Calculated properties

Formula	Symmetry	Functional	Remark	Highest phonon wavenumber at q = 0 (without LO–TO splitting) [cm⁻¹]
ordered Zr0.25Hf0.75Si0.75Ge0.25	Pm	PET-OMat-S (machine-learned potential)	without LO-TO splitting	382
L10 FeNi2Ga	I4/mmm	PET-OMat-S (machine-learned potential)	without LO-TO splitting	260
Sn4MgS2Te3	I4/mmm	PET-OMat-S (machine-learned potential)	without LO-TO splitting	184
VTiSc2O6	R3	MACE-MPA-0 (machine-learned potential)	not the ground state; without LO-TO splitting	618
Co4Ta	I4/m	MACE-MPA-0 (machine-learned potential)	doubtful: it relaxed to a cell whose proportions differ from the given one's by over 8%; without LO-TO splitting	225
CoRu4Zr5	P4/mmm	SevenNet-l3i5 (machine-learned potential)	without LO-TO splitting	240
InY3Mg2	P-3m1	DFT (PBEsol)	without LO-TO splitting	232
IrLaSi2	Cmcm	DFT (PBEsol)	without LO-TO splitting	390